DFT-r2SCAN predicts that NbCo₃In₂ in P4/mmm has a Nb 4d electron count per atom (filled states) of 4.4, a centre of gravity of the occupied Nb 4d states with respect to the Fermi energy of -2.64 eV, a Co 3d electron count per atom (filled states) of 7.8, a centre of gravity of the occupied Co 3d states with respect to the Fermi energy of -2.23 eV, an In 5s electron count per atom (filled states) of 1.1 and a centre of gravity of the occupied In 5s states with respect to the Fermi energy of -6.64 eV. r²SCAN+rVV10 predicts that KHg₂F₆ in C2/m has a potassium electric field gradient (Vzz) of 1.98 ×10²¹ V/m², a K quadrupolar asymmetry parameter ηQ of 0.41, an absolute value of the nuclear quadrupole coupling constant of potassium of 2.89 MHz and a highest pure quadrupole resonance frequency of potassium of 1.49 MHz. r²SCAN+U predicts that Zn₂CoF₆ in C2/c has a maximum spin moment within an atomic sphere of 2.61 Bohr magnetons. r²SCAN+U shifted to the HSE06 gap gives MgV₃O₈ in C2/c a long-wavelength refractive index of 2.10, a high-frequency dielectric constant of 4.42, a RI at 589 nm of 2.19, an optical birefringence (λ → ∞) of 0.045, a Δn(589 nm) of 0.052 and an Abbe's number of 16. DFT-r2SCAN predicts that Ag₂BeSiO₄ in Pca2₁ has a pressure derivative of the band gap of 6.7 meV/GPa, a calculated V(dE_g/dV) of -0.85 eV, a calculated dE_g^dir/d ln V of -0.85 eV and a modulus of hydrostatic compression of 127 GPa. DFT-r2SCAN gives Sr₂InNbO₆ in Fm3̄m a highest pure quadrupole resonance frequency of oxygen of 0.398 MHz. DFT-r2SCAN predicts that Ba₆Y₂Al₄O₁₅ in P2/c has a density of states effective mass for electrons of 0.68 m0, an effective conduction band density of states (300 K) of 1.4e+19 cm⁻³, a splitting between the lowest and second-lowest conduction bands of 0.01 eV, an effective hole mass of 4.7 m0, a mh* (DOS) of 5.4 m0 and an effective density of states in the valence band at 300 K of 3.2e+20 cm⁻³. DFT-r2SCAN gives TbPt₂Si₂ in I4/mmm (remark: elastically unstable) a ρ_calc of 11.7 g/cm^3. DFT-r2SCAN predicts that Li₃PtIn₃O₈ in R3̄m has a splitting of the top two valence bands of 0.00 eV. r²SCAN+rVV10 predicts that La6CSe3S2 in C2/m has an elastic stiffness C11 of 137 GPa, an elastic stiffness C12 of 43.3 GPa, an elastic stiffness C13 of 62.0 GPa, an elastic stiffness C22 of 137 GPa, an elastic stiffness C23 of 61.6 GPa and an elastic stiffness C33 of 121 GPa. DFT-r2SCAN predicts that TaZn₁₆ in Cmcm has a worst-axis ρ0λ of 35.4 ×10⁻¹⁶ Ω m². DFT-r2SCAN predicts that Sc₃Mg₃Pd₂Pt in P6̄2m has a K0 of 91 GPa. DFT-r2SCAN predicts that Zr4Ti3 in P63/m has a hyperbolic spectral bandwidth Δ(ħω) of 0.00 eV and an interband ε2 averaged over 800–2500 nm of 56. DFT-r2SCAN gives MgNiPt₄Ga₂ in P4/mmm an absolute value of the nuclear quadrupole coupling constant of nickel of 7.89 MHz and a highest pure quadrupole resonance frequency of nickel of 3.94 MHz. r²SCAN+rVV10 shifted to the HSE06 gap predicts that Cs₂CaCuBr₅ in Cmc2₁ has an absorption threshold for vertical transitions at α = 1 μm⁻¹ of 3.91 eV, a calculated onset–gap separation (E_onset − E_gap) of 0.09 eV, an absorption threshold for vertical transitions at α = 10 μm⁻¹ of 5.42 eV, an α_direct at λ = 589 nm of 0.00 per μm and a limiting efficiency of a 0.5-micrometre-thick solar cell based on the direct absorption spectrum of 0.1 %. r²SCAN+rVV10 gives Sr6RhIr in C2/m a hyperbolic spectral bandwidth Δ(ħω) of 0.00 eV and an interband ε2 averaged over 800–2500 nm of 23. DFT-r2SCAN predicts that MgZr3N in Pm-3m has a position of the reflectivity dip of 590 nm and a reflectivity at the dip wavelength of 45 %. DFT-r2SCAN gives MgPd3Ag2 in Cmmm a palladium 4d density of states at the Fermi energy per eV per palladium atom of 0.12 and a silver 4d density of states at the Fermi energy per eV per silver atom of 0.047. DFT-r2SCAN gives Hf₆AlSn₂ in P6̄2m a hafnium 5d density of states at the Fermi energy per eV per hafnium atom of 0.65, an aluminum 3p density of states at the Fermi energy per eV per aluminum atom of 0.10, a tin 5s density of states at the Fermi energy per eV per tin atom of 0.004 and a tin 5p density of states at the Fermi energy per eV per tin atom of 0.099. DFT-r2SCAN gives Ca₅Ag₄Al in P4/mmm (remark: metallic, and in good metals electrons carry most of the heat) a Pugh's ratio B/G of 2.06, a longitudinal sound velocity of 3.91 km/s, a transverse elastic wave velocity vt of 2.12 km/s, an average elastic wave velocity vm of 2.37 km/s, a θ_Debye of 241 K and a minimum lattice contribution to the thermal conductivity of 0.53 W/(m·K). DFT-r2SCAN gives YNb₂Ru₅B₂ in Cmmm a minimum Ru–B interatomic distance of 2.21 Å, a minimum Nb–Ru interatomic distance of 2.67 Å, a minimum Nb–B interatomic distance of 2.72 Å and a minimum Y–B interatomic distance of 2.75 Å. DFT-r2SCAN predicts that Sr₂PdAg₃ in Pmm2 has a K0 of 46 GPa. DFT-r2SCAN predicts that Sr₂BeSi₂O₇ in P4̄2₁m has an average volume per atom of 13 Å³/atom. r²SCAN shifted to the HSE06 gap predicts that Cs₂C₂ in P6̄2m has a refractive index at 589 nm (E ⊥ c) of 1.74 and a c-axis refractive index at 589 nm of 1.87.